Pt3In (P63/mmc), neutral In vacancy, 24-atom cell by DFT (r2SCAN) => mean density of states in a window of roughly ±0.4 eV centred on E_F 0.830 states/eV per atom
Ce4CuPt3In2 (Amm2, orthorhombic) by hybrid DFT (HSE06) => calculated E_gap 0.00 eV
Pd2Au5Zn (Pbam, orthorhombic), Li(Au) defect (site 2 of 3), with 10% lithium by DFT (r2SCAN) => a-axis length 5.696 Å, b 11.39 Å, lattice parameter c 3.961 Å, average bond length at the dopant site (12 nearest neighbors) 2.796 Å, relative variation of the volume per atom -1.892 %
LiCd2GaSe2S2 (Fmm2) by B1WC (remark: doubtful: it includes the strain energy of another functional's geometry) => ΔE_mix vs. I-42m LiCd2GaS4 and I-42m LiCd2GaSe4 5.264 meV/atom
ScHfGe4 (Amm2, orthorhombic) by r²SCAN+SOC (remark: doubtful: it includes the strain energy of another functional's geometry) => formation enthalpy -0.55 eV atom⁻¹
Rh4InSe8 (I-4m2, tetragonal) by DFT (r2SCAN) => mean density of states in a window of roughly ±0.4 eV centred on E_F 0.563 states/eV per atom
V2Ti2O7 (P-1, triclinic) by hybrid DFT (HSE06) => net magnetization 0.36 μB/atom
Pb8Te (001) (I4/mmm, tetragonal), 10.0-Å-thick slab by DFT (r2SCAN) => average nearest-neighbor distance 3.300 Å, slab thickness between the outermost nuclei 7.682 Å, minimum interatomic distance 3.198 Å
MnAl (Pm-3m), Co substituting for Al, 1 in 16 by DFT (r2SCAN) => ΔE_sub -0.14 eV
CaMg3 (P6_3/mmc, hexagonal) by DFT (PBEsol) => mean density of states in a window of roughly ±0.4 eV centred on E_F 0.610 states/eV per atom
NaSnBr3, Cl substituting for Br (next to 3 Na and 3 Sn) in a sheet, 1 in 12 by vdW-DF3-opt1 (remark: doubtful: it includes the strain energy of another functional's geometry) => ΔE_sub -0.19 eV
CsPb2F5 (I4/mmm, tetragonal), neutral V(F) defect (2-fold site), calculated in a cell of 32 atoms by r²SCAN+rVV10 => net spin magnetization integrated over the cell 1 μB
RhCo5Ni (R3m) by N12 => net magnetization 1.29 μB/atom
Cs5AuO2Se (P4/mmm, tetragonal), neutral Se(Au) defect, 36-atom simulation cell, with respect to the elemental phases by r²SCAN+D4 (remark: doubtful: it includes the strain energy of another functional's geometry) => defect formation energy 0.18 eV
Mo4S7Te (Cm, monoclinic), neutral V(Mo) defect (site 2 of 4), 24-atom simulation cell, with respect to the elemental phases by rev-vdW-DF2 => defect formation energy 5.01 eV
SrRhNiGa2 (I-4m2) by DFT (PBEsol) => cell volume per atom 18.1 A^3/atom